{"compound": "amorphous phase of GeS2", "system": "reaction S-S + HBr → S-Br + H-S of one molecule with one S-S bond, at one 2.05 Å bond picked for a low transition state, with the attacked S bonded to 1 S and 1 Ge, and the leaving S to 1 S and 1 Ge at an angle of 101° to the bond, with the molecule beside it, before it reacts", "method": "r2SCAN+rVV10", "remark": "a learned potential made the glass", "r(S_attacked···S_leaving) [Å]": 2.04, "S···Br separation of the attacked centre and the guest molecule's Br [Å]": 3.45, "interatomic distance between the reacting molecule's Br and the migrating H [Å]": 1.47, "distance between the leaving S and the transferred H [Å]": 6.21}